DFT results

With PBE, we obtain for ordered Zr0.5Ti0.5O2 (P2/c) an atomic volume of 13.2 A^3/atom.
Calculations on KLiZnS2 (I-4m2) with PBEsol yield an atomic volume of 20.0 A^3/atom.